With r2SCAN, we obtain for a (010) slab of orthorhombic Mo1 W6 (space group Fmmm) (8.9 Å thick layer) a work function of 4.86 eV.
Calculations on Bi substituting for V in a sheet of VPdTe4 (1 in 6) with LDA (remark: doubtful) yield a work function of 4.88 eV.
Calculations on a 2D sheet of rhombohedral As3 Se4 (space group R-3m) (2 ML) with r2SCAN+rVV10 yield a work function of 4.53 eV.
With LDA, we obtain for the (010) surface of Ca3Ga2Ge2 (space group Immm) (6.7 Å film) a work function of 3.47 eV.